Task: estimate the HSE06-D3(BJ)//r²SCAN+rVV10 with a ωB97M-V cluster correction result for the etch step (*N)2(*NH)SiF + HF(g) → (*N)2SiF2···*NH2 (HF adding across the Si-N back bond (to *NH)) on β-Si3N4(0001) with 6.0 OH and 6.0 NH per nm² (1.50 nm² cell) (remark: not checked against measurements; the surface is metastable, as it has a lower form).
Answer: E$_{ads}$ = E(surface + reactant) − E(surface) − E(reactant) -0.38 eV and product energy minus the sum of the isolated reactant energies 0.38 eV

Task: estimate the RPBE//r²SCAN+rVV10 result for the reaction O-SiMe3* + H → O-SiMe2* + CH4 (ligand's removal by a hydrogen atom; following O-H* + SiMe3(NMe2) → O-SiMe3* + HNMe2; the grafted Si is bonded to one O of the surface) on α-cristobalite SiO2(101) with 4.9 single silanols per nm² (1.63 nm² cell) (remark: not checked against measurements).
Answer: adsorption energy before reaction, E(adsorbed) − E(separated) 0.01 eV, reaction energy from separated reactants to separated products -0.99 eV, reaction energy from separated reactants to adsorbed products, before desorption -0.86 eV and desorption energy of the gaseous product -0.13 eV

Q: What does rev-vdW-DF2//r²SCAN+rVV10 give for the reaction H2S(g) → SH* + H* (dissociative adsorption) at neighbouring atoms of two dimers in one row (bare Si and bare Si) on clean (001) surface of silicon with 2×1 periodicity (2.36 nm² surface cell) (remark: not checked against measurements)?
A: The adsorption energy before reaction, E(adsorbed) − E(separated) is -0.59 eV and the reaction energy with the separated reactants as the zero of energy, to the product is -2.07 eV.

Q: What does RPBE//r²SCAN+rVV10 give for the reaction GeH4(g) + Cl* → H* + GeH3Cl(g) (exchange with a surface group; the two bonds swap partners) at a surface Si atom on Cl-passivated Si$_{0.5}$Ge$_{0.5}$(001)-(2×1) strained to the Si lattice constant (−2.0%) (2.36 nm² surface cell) (remark: not checked against measurements; one random arrangement of the alloy)?
A: The adsorption energy before reaction, E(adsorbed) − E(separated) is 0.12 eV, the reaction energy from separated reactants to separated products is 0.03 eV, the reaction energy from separated reactants to adsorbed products, before desorption is 1.02 eV and the desorption energy of the gaseous product is -0.99 eV.